Simulation summary

r2SCAN gives NiSi (MnP-type), (011) twin boundary, S on Si site (solute replacing Si at 0.9 Å from the GB plane, coverage of 1 atom per 0.66 nm²) (remark: not checked against measurements) a ΔE_seg from a substitutional site in bulk NiSi (negative = attractive) of -0.11 eV.